Formula & System & Theory & Remark & net Ir deposition per ALD cycle at 200 °C [atoms/nm²] \\
\hline
thermal ALD of iridium on Ir(111) with IrH(PF$_{3}$)$_{4}$ as the precursor, followed by O$_{3}$ and then H$_{2}$ & doses: 10 Pa for 2 s then 100 Pa for 10 s then 100 Pa for 10 s, with 5 s purges & a mean-field microkinetic model on optB88-vdW//rev-vdW-DF2 (worse than guessing on published processes) & this model missed its lab check; saturation is unsure, as dense layers rebuild the surface; unlimited, CVD-like growth from an endless supply of gas; not yet steady & 0.65 \\